DFT results

In the lab, GaAs (F-43m) shows a band gap of 1.43 eV (zincblende). When zinc-blende GaAs is calculated with GW (G0W0@PBE), the computed band gap E_g is 0.97 eV.
When SrBaHf2O6 (space group P4/mmm) (+0.8% biaxial strain in the (110) plane) is calculated with optB88-vdW, the computed E_g^dir is 3.785 eV.
We ran MACE-MPA-0 (machine-learned potential) on NaLaZr2O6 (space group Cmmm) and found that its bulk modulus is 149 GPa.
When MnCoNi4Al4 (space group P4mm) is calculated with DFT-LDA (remark: doubtful: it includes the strain energy of another functional's geometry), the formation energy per atom is -0.52 eV atom⁻¹.
When SrLa3As3S (space group P-6m2) is calculated with MACE-MPA-0 (machine-learned potential), the lowest zone-centre optic mode frequency (negative when imaginary) is 48.07 1/cm.
When MgZnSeTe (space group Pmm2) (+0.5% biaxial strain in the (001) plane) is calculated with WC, the direction-averaged hole mass m_h (harmonic mean) is 0.316 m_0, the energy relative to the unstrained structure is 0.207 meV/atom and the mean in-plane stress σ_∥ (positive = tensile) is 0.250 GPa.
We ran GGA-PBE on AgAlSSe (space group R3m) (-3% biaxial strain in the (0001) plane) and found that its unit cell dimension a is 3.963 Å, its c is 20.62 Å, its density is 4.368 g/cm^3, its average nearest-neighbor distance is 2.325 Å, its shortest center-to-vertex distance in the S coordination polyhedron is 2.147 Å and its longest S bond length in the first coordination shell is 2.147 Å.
We ran DFT-LDA on WMo3S8 (space group Pmm2) (+2% biaxial strain in the (010) plane) and found that its effective mass of electrons is 0.60 m_0.
We ran GGA-PBE on Cs2Pb2Cl3I3 (space group Pmm2) (at 0.5 GPa) and found that its unit cell dimension a is 5.991 Å, its unit-cell parameter b is 8.473 Å, its c is 8.639 Å, its density is 4.420 g/cm^3, its average nearest-neighbor distance is 3.108 Å and its shortest center-to-vertex distance in the I coordination polyhedron is 3.071 Å.
We ran GGA-PBE on zinc-blende CdS (-0.75% uniaxial strain along [111]) and found that its energy relative to the unstrained structure is 0.348 meV/atom and its uniaxial tensile stress (negative in compression) is -0.503 GPa.
When Hf2ZrSnO8 (space group Amm2) is calculated with GGA-PBE, the effective mass of electrons is 0.63 m_0.
We ran DFT-LDA on Ni6GeSi2 (space group P-62m) and found that its density of states N(E) averaged over approximately E_F ± 0.2 eV is 0.358 states/eV per atom.
When La2Lu2N3F3 (space group Pm) (-2% biaxial strain in the (001) plane) is calculated with r²SCAN, the V/N is 15.5 Å³ per atom.
We ran GGA-PBE on MnCoPtNi5 (space group Pmmm) (-1.5% biaxial strain in the (001) plane, other dimensions held) and found that its average nearest-neighbor distance is 2.494 Å, its shortest center-to-vertex distance in the Ni coordination polyhedron is 2.483 Å and its longest Ni bond length in the first coordination shell is 2.606 Å.
When Al4Se3S (space group P3m1) (-0.5% biaxial strain in the (0001) plane) is calculated with DFT-LDA, the computed band gap E_g is 1.13 eV.
When BaTiO3 (space group Amm2) (+1.2% biaxial strain in the (100) plane) is calculated with SevenNet-l3i5 (machine-learned potential), the energy relative to the unstrained structure is 1.217 meV/atom and the mean in-plane stress σ_∥ (positive = tensile) is 1.147 GPa.